DFT results

compound, case, functional, remark, (-1/+1) charge transition level below the CBM [eV]
chlorine incorporated in place of oxygen in a low-density amorphous InGaZnO₄ network (mass density 5.24 g/cm³), "at an O site originally bonded to Ga at 1.84 Å, Ga at 1.84 Å, Zn at 2.04 Å", HSE06 (relaxed in HSE06), a learned potential made the glass; not checked against measurements; one site in one model, -0.70